DFT results

HfZrO (P31m, #157) by DFT-r2SCAN -> shear modulus 104 GPa, Young's modulus 261 GPa
LaPd2Hg3 (P6/mmm, #191) by DFT-r2SCAN -> shear modulus 22 GPa, Young's modulus 61 GPa
BiInSe2 (P4/mmm, #123) by r²SCAN+rVV10 -> shear modulus 20 GPa, Young's modulus 53 GPa
Ag2Hg (Immm, #71) by DFT-r2SCAN -> shear modulus 19 GPa, Young's modulus 53 GPa
Pt3AuIn7Sn (R3m, #160) by r²SCAN+rVV10 -> shear modulus 31 GPa, Young's modulus 84 GPa
Te8S (C2, #5) by r²SCAN+rVV10 -> shear modulus 15 GPa, Young's modulus 36 GPa
Zr3Nb4In (P4/mmm, #123) by r²SCAN+rVV10 -> shear modulus 34.7 GPa, Young's modulus 95.4 GPa
LiRuP (P4/nmm, #129) by DFT-PBEsol -> shear modulus 47 GPa, Young's modulus 120 GPa
KMgB4 (P6/mmm, #191) by DFT-r2SCAN -> shear modulus 80 GPa, Young's modulus 192 GPa
Na2TaN2 (P-3m1, #164) by DFT-PBEsol -> shear modulus 35 GPa, Young's modulus 90 GPa
NiPtO3 (C2/m) by r²SCAN+U -> shear modulus 70 GPa, Young's modulus 185 GPa
RhSi4O8N2Br (P21/m, #11) by r²SCAN+rVV10 -> shear modulus 19 GPa, Young's modulus 46 GPa
NbRhGe (Pnma, #62) by r²SCAN+rVV10 -> shear modulus 102 GPa, Young's modulus 267 GPa
Hf3Al3C (Fd-3m) by DFT-r2SCAN -> shear modulus 90 GPa, Young's modulus 223 GPa
Pd2Be3B (P63/mmc, #194) by DFT-r2SCAN -> shear modulus 67 GPa, Young's modulus 181 GPa
GeNb9O9Br20F (Cm, #8) by DFT-r2SCAN -> shear modulus 14 GPa, Young's modulus 35 GPa